{"formula": "activated complex in the gas-phase protolytic reaction between TaHF4 and H2 that yields TaH2F3 and HF", "case": "singlet path", "xc": "ωB97X-D3(BJ)", "interatomic distance R(Ta-F) of the cleaving bond [angstrom]": 2.24, "Mayer bond index of the breaking Ta···F bond": 0.37, "breaking H–H bond length [angstrom]": 1.19, "Mayer bond order of the scissile H–H bond": 0.25, "incipient Ta–H bond distance [angstrom]": 1.88, "Mayer bond order of the developing tantalum–hydrogen bond": 0.69}